First-principles data

- Sn2SSeTe2 (C2/m): PBE heat of formation -0.2 eV per atom
- SrZnOTe (Cmcm): r²SCAN (remark: doubtful: it includes the strain energy of another functional's geometry) heat of formation -1.6 eV per atom
- L10 NiFe (P4/mmm, no. 123): PBEsol (remark: doubtful: it includes the strain energy of another functional's geometry) heat of formation 0.0 eV per atom
- Si2CO6 (C222): MACE-MPA-0+D3(BJ) (machine-learned potential) heat of formation -2.2 eV per atom
- Sn2CS (P63/mmc, no. 194): PBE (remark: doubtful: it includes the strain energy of another functional's geometry) heat of formation 0.7 eV per atom
- Eu3WC7 (Cmcm): PBE+U heat of formation 0.4 eV per atom
- InScN2 (R3m): PET-MAD-S 1.6+D3(BJ) (machine-learned potential) heat of formation -1.0 eV per atom
- silica (SiO2) (I-4, no. 82): LDA (remark: doubtful) heat of formation -3.0 eV per atom; vs experiment: SiO2 (phase not stated): formation enthalpy = -910.7 kJ/mol (298 K)
- Sn3Ta3C4Ge2 (P3m1, no. 156): rev-vdW-DF2 heat of formation 0.5 eV per atom
- Y2Sc3BN6 (P3m1, no. 156): PBEsol heat of formation -1.3 eV per atom
- BiSbSe3 (C2, no. 5): PBEsol heat of formation -0.2 eV per atom
- Cs3AuS (P63/mmc): PBE (remark: doubtful: it includes the strain energy of another functional's geometry) heat of formation -0.6 eV per atom
- sodium strontium lead sulfide Na2SrPbS4 (I-42m, no. 121): PBEsol heat of formation -1.0 eV per atom
- cesium indium lead fluoride CsInPb2F6 (R3, no. 146): PBE heat of formation -2.3 eV per atom
- barium calcium magnesium oxide BaCaMg2O4 (P4/mmm, no. 123): PBEsol (remark: doubtful: it includes the strain energy of another functional's geometry) heat of formation -2.6 eV per atom
- Ba2Si3C (R32): PBE heat of formation 0.0 eV per atom
- HfMoN2 (C2/m): r2SCAN+rVV10 (remark: doubtful: it includes the strain energy of another functional's geometry) heat of formation -1.3 eV per atom
- lead aluminum tin oxide PbAl2SnO6 (R3, no. 146): BLYP (remark: doubtful: it includes the strain energy of another functional's geometry) heat of formation -2.1 eV per atom
- barium nickel arsenide BaNi2As2 (C2/m, no. 12): PBEsol (remark: doubtful: it includes the strain energy of another functional's geometry) heat of formation -0.7 eV per atom
- WNbAl10 intermetallic (P312, no. 149): SevenNet-l3i5 (machine-learned potential) heat of formation -0.2 eV per atom
- PtAu (P-6m2): PBE heat of formation 0.0 eV per atom
- CuCoNi2 intermetallic (F-43m, no. 216): PET-OMat-S (machine-learned potential) heat of formation 0.1 eV per atom
- BiInSe2Te (R3m, no. 160): PBE (remark: doubtful: it includes the strain energy of another functional's geometry) heat of formation -0.3 eV per atom
- ordered Zr0.5Ti0.5N (P4/mmm, no. 123): PBEsol heat of formation -1.9 eV per atom
- barium manganese indium oxide BaMn4InO7 (Cmc21, no. 36): PBE+U heat of formation -2.1 eV per atom
- MoAg intermetallic (Cmmm, no. 65): SCAN heat of formation 0.5 eV per atom
- MoSeTe (P-6m2, no. 187): rev-vdW-DF2 heat of formation -0.4 eV per atom
- Bi4O3S3 (C2, no. 5): PBE+D3(BJ) heat of formation -0.8 eV per atom
- Ag2NiSn (Pm): r²SCAN heat of formation 0.1 eV per atom
- LuNbO4 (P-4m2): MS2 (remark: doubtful: it includes the strain energy of another functional's geometry) heat of formation -3.0 eV per atom
- hafnium niobium boride HfNbB2 (Pmn21, no. 31): PBEsol heat of formation -0.8 eV per atom
- HgGeO3 (C2/m): SevenNet-0 (machine-learned potential) (remark: doubtful: it relaxed to a cell whose proportions differ from the given one's by over 8%) heat of formation -1.0 eV per atom